crystal	space group	system	observed	method	remark	result
tetragonal hafnium dihydride	-	-	-	r2SCAN	-	N(E) within ~0.2 eV of EF 0.153 states/eV per atom; orientationally averaged unscreened plasma frequency 4.152 eV; intraband plasma frequency ωp (E ∥ ab) 4.132 eV; intraband plasma frequency ωp (E ∥ c) 4.191 eV; direction-averaged resistivity scaling figure of merit (ρ0λ) 19.09 10⁻¹⁶ Ω m²; ρλ figure of merit for basal-plane transport 19.46 10⁻¹⁶ Ω m²
ordered Mg0.5Zn0.5Se	P3m1	biaxially strained by -1.5% in the (0001) plane	-	PBEsol	-	mean atomic volume 23.7 Å³ per atom
hcp thallium	-	under 0.5 GPa	Tl (hcp, P63/mmc) at ambient pressure: density 11860 kg/m³, or 11.86 g/cm³; Tl (α, hP2, P63/mmc) at ambient pressure: a = 3.457 Å	r2SCAN	-	unit-cell edge length a 3.549 Å; c 5.459 Å; theoretical density 11.40 g/cm³; average nearest-neighbor distance ⟨dNN⟩ 3.413 Å; shortest Tl–neighbor distance in the first coordination shell 3.413 Å; longest Tl–neighbour distance in the first coordination sphere 3.549 Å
NbHfCN	P4/mmm	-	-	PBEsol	-	stiffness matrix element C13 120.6 GPa; stiffness matrix element C33 607.8 GPa; stiffness matrix element C44 147.1 GPa; orientationally averaged unscreened plasma frequency 7.445 eV; intraband plasma frequency ωp (E ∥ ab) 7.457 eV; intraband plasma frequency ωp (E ∥ c) 7.420 eV
calcium disilicide	I4/mmm	-	CaSi2 (R-3m): formation enthalpy -151 kJ/mol	optB88-vdW	-	ΔHf 0.01 eV per atom
N4NbTi3	Cmmm	-	-	r2SCAN	-	N(E) within ~0.2 eV of EF 0.423 states/eV per atom; G_VRH 191.5 GPa; Hill-averaged Young's modulus 474.5 GPa; isotropic Poisson ratio (VRH) 0.239; aggregate compressional wave velocity VP 9.497 km/s; vt (polycrystal) 5.562 km/s
zinc-blende cadmium selenide	-	-	CdSe (P63mc): bulk modulus 55 GPa	PBEsol	-	K0 52 GPa
tetragonal lead titanate	-	-	-	TASK	-	calculated energy gap 2.52 eV
CdZnTe2	P-4m2	-	-	LDA	-	mean atomic volume 29.6 Å³ per atom
Mo2PtTa	P4_2/mmc	-	-	PBEsol	without LO-TO splitting	highest phonon wavenumber at q = 0 (without LO–TO splitting) 270 cm⁻¹
AgSn2	Fm-3m	-	-	PBEsol	-	mean atomic volume 24.8 Å³ per atom
HfWTiC3	P3m1	-	-	PET-OMAD-S (machine-learned potential)	without LO-TO splitting	highest phonon wavenumber at q = 0 (without LO–TO splitting) 696 cm⁻¹